| formula | space group | system | functional | ionization potential [eV] |
|---|---|---|---|---|
| TlGa5(OH)6F12 | P-1, No. 2 | (010) facet | DFT-r2SCAN | 8.3 |
| Tl4Sr3O5 | C2/m, No. 12 | (100) facet | DFT-r2SCAN | 5.1 |
| Mg2CdTe3 | Cc, No. 9 | (010) facet | r2SCAN+rVV10 | 6.0 |
| RbHfReN4 | R-3m, No. 166 | (0001) facet | r2SCAN+rVV10 | 3.8 |
| zinc hydroxyfluoride (Zn(OH)F) | Pnma, No. 62 | (001) facet | DFT-r2SCAN | 6.3 |
| PaVO5 | Pba2, No. 32 | (110) facet | DFT-r2SCAN | 8.0 |
| Bi2Fe4O9 | Pbam | (100) surface | DFT-r2SCAN | 4.1 |
| CsInS2 | C2/c | (001) surface | DFT-r2SCAN | 5.4 |